| crystal | space group | case | functional | remark | result |
|---|---|---|---|---|---|
| FeNi2Pt3 | Cmmm | neutral Ni_Pt center (next to 2 Fe, 6 Ni and 4 Pt), 36-atom simulation cell, with respect to the elemental phases | DFT (PBEsol) | - | E_f 0.30 eV |
| CoPdNi10 | Imm2 | neutral Pd-on-Ni antisite (site 2 of 7), 36-atom cell, from the pure elements | r2SCAN meta-GGA | - | E_f 0.13 eV |
| ordered Ta0.5Nb0.5Ru3 | P4/mmm | - | revTPSS | - | DOS near E_F (about ±0.4 eV) 1.110 states/eV per atom |
| Ta2MoPd | P4/mmm | Sc substituting for Ta, 1 in 16 | r2SCAN meta-GGA | - | DOS near E_F (about ±0.4 eV) 0.744 states/eV per atom |
| Ir2MgSc3(110) | P4/mmm | t_film = 6.6 Å | r²SCAN+SOC | - | work function 3.73 eV |
| HgPbO3 | R-3 | - | MACE-MPA-0 (machine-learned potential) | - | C44 5.24 GPa; Hill-averaged Poisson ratio 0.428; longitudinal wave velocity of the polycrystalline aggregate 3.333 km s⁻¹; polycrystalline transverse sound velocity 1.184 km s⁻¹; Debye characteristic temperature from elastic data 162.4 K |
| Ag5AuIn2 | Pbam | Li_Ag center (site 3 of 3), 1/20 substitution | r2SCAN meta-GGA | - | ΔE_sub -0.73 eV |
| CaIr2Si | I41/amd | - | BEEF-vdW | - | DOS near E_F (about ±0.4 eV) 0.471 states/eV per atom |
| hexagonal NTa2 | P-31m | - | r²SCAN+SOC | - | DOS near E_F (about ±0.4 eV) 0.344 states/eV per atom |
| AsFe5 | Cmmm | - | HSE06 hybrid DFT | doubtful: it includes the strain energy of another functional's geometry | E_f 0.05 eV atom⁻¹ |
| Au2Cu8Si(100) | C2/m | t_film = 19.0 Å | r²SCAN+SOC | - | theoretical band gap 0.00 eV |
| MnB2GeO6 | R-3 | Cd substituting for B, 1 in 8 | r2SCAN meta-GGA | - | lattice parameter a 4.685 angstrom; cell parameter along the c axis 14.77 angstrom; avg. dopant–NN distance (3 neighbors) 2.064 angstrom; change in average atomic volume 2.168 % |
| Pd4Ti3(001) | I4/mmm | t_film = 10.2 Å | r²SCAN+SOC | - | DOS near E_F (about ±0.2 eV) 1.058 states/eV per atom |
| Nb8Ru(101) | I4/mmm | t_film = 6.1 Å | HSE06 hybrid DFT | - | work function 3.62 eV |
| LaCu2GaGe | P4/nmm | - | N12 | doubtful: it includes the strain energy of another functional's geometry | E_f -0.59 eV atom⁻¹ |
| GaNiPd | P4/nmm | Ag_Pd center, 1/8 substitution | SCAN+rVV10 | - | DOS near E_F (about ±0.4 eV) 0.554 states/eV per atom |
| O3TiTl2(100) | Pnma | t_film = 6.3 Å | HSE06 hybrid DFT | - | valence band maximum below the vacuum level 5.66 eV |
| CaGaPt | P-6m2 | neutral V_Ca center, 36-atom supercell | DFT (PBEsol) | - | DOS near E_F (about ±0.4 eV) 0.566 states/eV per atom |
| Ba4CuAgO8 | Cmmm | - | PBEsol+DMFT | - | largest screened d-shell local moment in the paramagnetic phase 0.050 Bohr magnetons; max. d-shell μ_inst 0.863 Bohr magnetons; QP mass enhancement 1.061 |
| CoNi3Pd3 | Imm2 | - | DFT (PBEsol) | - | lowest optical phonon frequency at Γ (imaginary shown as negative) 76.79 cm^-1 |
| Cu3Ge | P63/mmc | neutral N_i center, 24-atom supercell | HSE06 hybrid DFT | - | DOS near E_F (about ±0.4 eV) 0.226 states/eV per atom |
| As2W(010) | Cmc21 | t_film = 11.7 Å | MS-B86bl | doubtful: it includes the strain energy of another functional's geometry | surface formation energy 1.04 J/m² |
| VIrRh4 | Cmmm | - | r2SCAN meta-GGA | - | cell volume per atom 13.6 Å³ per atom |
| Pt3Sn4 | C2/m | (110) surface, 8.0 Å film | HISS | doubtful: it includes the strain energy of another functional's geometry | surface formation energy 1.18 J/m² |